Computed values

The (110) surface plane of rutile TiO₂ (t_film = 13.1 Å) was studied in PET-OMAD-S+D3(BJ) (machine-learned potential), where its surface energy γ equals 0.96 J/m². Measurements on TiO2 (rutile, P42/mnm) find a mean surface energy of 2.2 J/m² (calorimetry).
The (010) surface of La2GaAl2As in Imm2 (6.5 Å film) was studied in r²SCAN (remark: doubtful: it includes the strain energy of another functional's geometry), where its surface energy γ equals 1.03 J/m².